crystal; space group; functional; remark; result
CaPt3P; P4/nmm; DFT-r2SCAN; -; V/N 17.6 Å3/atom
In2SiTe(1 0 1) surface; I-42d; r2SCAN+rVV10; may be polar; surface energy per unit area 0.74 J/m^2